Simulation summary

Ni4ZnO5(001) surface (space group Immm), 7.3-Å-thick slab by DFT (PBEsol) (remark: not the ground state) => net magnetization 0.52 μB per atom
PdF4, film with its surfaces parallel to the (100) planes, thickness: approx. 12 Å by HISS => electron affinity χ 8.80 eV
Ta3NbC (space group C2/m), (110) surface, 6.3 Å film by HSE12s => near-Fermi-level density of states (DOS, window half-width ≈ 0.2 eV) 0.623 states/eV per atom
CrPO5 (space group Cc), V substituting for Cr, 1 in 4 by DFT (PBEsol) => total magnetization of the cell 3 μB, maximum atom-resolved spin moment 0.787 μB
Zn7Al (space group C2/m) by r2SCAN+D3(BJ) => near-Fermi-level density of states (DOS, window half-width ≈ 0.4 eV) 0.306 states/eV per atom
Ta2V2C3(001) surface (space group C2/m), 5.0-Å-thick slab by r2SCAN+SOC => electron work function 3.99 eV
Sn8Bi2AsP3 (space group Pm) by HSE06 hybrid DFT => near-Fermi-level density of states (DOS, window half-width ≈ 0.4 eV) 0.338 states/eV per atom
ScRh2NiB (space group P4/mmm), neutral Sc vacancy, 30-atom cell by DFT (PBEsol) => near-Fermi-level density of states (DOS, window half-width ≈ 0.4 eV) 0.609 states/eV per atom
Bi3TeS2 (space group P-3m1), neutral S vacancy (6-fold site), periodic cell with 48 atoms by HSE06+D3(BJ) => calculated max. energy gap near E_F 0.222 eV, calculated electronic gap between occupied and empty levels 0.222 eV
alpha-Co (space group P6_3/mmc) by DFT-LDA => net magnetization 1.52 μB per atom [experimental value: saturation moment per atom = 1.7 μB (0 K)]
BaY2Ag3 (space group P4/mmm), (110) surface, 7.9 Å film by HSE06 hybrid DFT => electron work function 2.77 eV
Ti2Co2Cu(101) surface (space group P4/mbm), 10.5-Å-thick slab by DFT (PBEsol) => electron work function 3.81 eV